Simulation summary

When titania (space group P4_2/mnm, No. 136) (rutile type, tensile loading in the [001] direction, transverse and shear stresses relaxed) is calculated with r2SCAN (remark: past the first instability in r2SCAN), the interatomic distance of the most elongated Ti-O neighbor pair at 15% strain in tension is 2.087 angstrom, the interatomic distance of the most elongated Ti-O neighbor pair at 17.5% strain in tension is 2.113 angstrom, the interatomic distance of the most elongated Ti-O neighbor pair at 20% strain in tension is 2.140 angstrom, the interatomic distance of the most elongated Ti-O neighbor pair at 22.5% strain in tension is 2.168 angstrom, the interatomic distance of the most elongated Ti-O neighbor pair at 25% strain in tension is 2.197 angstrom and the interatomic distance of the most elongated Ti-O neighbor pair at 27.5% strain in tension is 2.226 angstrom.